Simulation summary

With transition-state theory on HSE06-D3(BJ)//r2SCAN+rVV10, we obtain for the reaction SnH4(g) → SnH3* + H* (dissociative adsorption) at the two atoms of one dimer (bare Si and bare Si) on clean Si(001)-(2×1) (2.36 nm² surface cell) (remark: r2SCAN+rVV10 missed its lab check on barriers; a barrierless path may exist) a log10(k/s⁻¹) from the adsorbed state at 400 °C of 11.2, a log10(k/s⁻¹) from the adsorbed state at 600 °C of 11.4, a log10(k/s⁻¹) from the adsorbed state at 800 °C of 11.5 and a log10(k/s⁻¹) from the adsorbed state at 1000 °C of 11.5.
Calculations on the complex formed by F replacing O and Y replacing Hf in ordered Hf₀.₅Zr₀.₅O₂ (Pc, monoclinic) (polar orthorhombic phase, Hf and Zr in alternate (001) planes, charge +1, spin 1/2, on the O site with 2 Hf and 1 Zr at a mean 2.11 Å, about C1 symmetry, nucleus: Hf with 7 O at 2.00 to 2.25 Å, 3.13 Å from the atom with the most spin) with DD-PBE0 on HSE06 geometries (remark: a lower, rearranged state exists; the isotropic part lacks core polarization) yield a ¹⁷⁷Hf isotropic hyperfine parameter a_iso of -5.72 MHz and a dipolar ¹⁷⁷Hf hyperfine coupling constant T (A∥ = a_iso + 2T) of 0.19 MHz.